Calculated properties

[r²SCAN] β-PbF2(111) surface, d_slab = 3.4 Å: electron affinity (EA) = 3.03 eV
[HSE] SnPb2SSe2(11-20) surface (space group P3m1), d_slab = 8.6 Å: ionization potential = 4.86 eV
[GGA-PBEsol] Ge, neutral F interstitial defect, 32 atoms/cell: largest atomic shift in the host crystal = 0.038 angstrom
[HSE06@PBE] InAlPSb (space group R3m), (11-20) surface, 10.7 Å film: electron affinity (EA) = 3.94 eV
[LDA] CdSnSeTe (space group R3m), substitutional In impurity at the Sn site, on 1 of 7 sublattice sites (remark: doubtful: it includes the strain energy of another functional's geometry): substitution energy E_sub = -0.17 eV
[r²SCAN] cubic La2O3 (space group Ia-3), Lu substituting for La (site 2 of 2), 1 in 16: lattice parameter a = 11.32 angstrom, mean dopant-site bond length (CN = 6) = 2.285 angstrom, lattice volume change on a per-atom basis = -1.665 %
[RPBE+U] ordered MoS1.5Te0.5 (space group P3m1), neutral Mo vacancy (next to 3 S and 3 Te), 24 atoms/cell (remark: doubtful: the moment doesn't fit the electron count, so bands are partly filled on this k-mesh): cell spin magnetic moment = 0.751 μ_B, maximum spin magnetic moment on a single atom = 0.102 μ_B
[PET-OMat-S (machine-learned potential)] Bi3MgLi4 (space group I4/mmm): atomic volume = 23.1 Å³/atom
[HSE] 6H-CdI2 (space group P-3m1): calculated E_g = 3.12 eV; vs measured: CdI2 (phase not stated): band gap 3.48 eV
[GGA-PBE] TaLuO4(001) surface (space group P2/c), d_slab = 7.9 Å: ionization potential = 6.28 eV
[GGA-PBE] rock-salt TiN (space group Fm-3m), (110) surface, 6.0 Å film: surface energy per unit area = 2.70 J/m²
[rev-vdW-DF2] ordered W0.25Mo0.75Se0.5Te1.5 (space group Pm): formation enthalpy = -0.31 eV per atom